DFT results

At the an independent-particle absorption spectrum (r²SCAN+rVV10, shifted to G0W0's gap) level, RbSn2F5 in Imm2 (gap: G0W0, wavelength: 240, thickness: 500) (remark: on G0W0's gap) shows an absorption coefficient at 240 nm of 0.00 per μm, a maximum theoretical power conversion efficiency (PCE) of a solar absorber layer 500 nm thick of 0.0 % and an Abbe no. of 33.2.